Calculated properties

Calculations on YLa2O3 (P-3m1, No. 164) (under biaxial strain of -1.2% in the (0001) plane) with PBEsol (remark: without LO-TO splitting) yield a highest zone-center phonon of 381 cm⁻¹. With PBEsol, we obtain for NaCa2AlS4 (I-42m) an electron effective mass of 0.31 electron masses. With PBEsol, we obtain for wurtzite AlP (under biaxial strain of -1.6% in the (0001) plane) a volume of 20 Å³ per atom. With PET-OMAD-S+D3(BJ) (machine-learned potential), we obtain for SnCl4 (I-42m, No. 121) (remark: without LO-TO splitting) a highest zone-center phonon of 381 cm⁻¹. Calculations on BiTlLi2O4 (I-42m, No. 121) with PBEsol yield a static dielectric constant of 24. With PET-OMAD-S (machine-learned potential), we obtain for ordered Ge0.6Si0.4 (R-3m, No. 166) (under biaxial strain of +3% in the (0001) plane) an energy relative to the unstrained cell of 19.00 meV/atom and a mean in-plane stress, positive in tension of 4.516 GPa. With PBEsol, we obtain for ZrPbF6 (Fm-3m, No. 225) an electron effective mass of 1.13 electron masses. With rSCAN, we obtain for MgHfRuCu (F-43m) a density of states within about 0.2 eV of the Fermi level of 0.608 states/eV per atom and a mean Fermi velocity of 4.813 10⁵ m/s. Calculations on AlNaI4 (I-4, No. 82) with r²SCAN yield a formation energy of -1.2 eV per atom. Calculations on Ni2Ge (P63/mmc) (+2% biaxial strain in the (0001) plane) with LDA yield a lowest optical phonon at the zone centre (negative if imaginary) of 78.44 cm⁻¹. With PBEsol, we obtain for MgZn5S6 (C2/m, No. 12) a computed smallest direct gap of 0.529 eV. With PBEsol, we obtain for Ta2MoO8 (Cmm2) (on the lattice of V2MoO8) (remark: doubtful: two programs disagree under PBEsol; without LO-TO splitting) a highest zone-center phonon of 1083 cm⁻¹.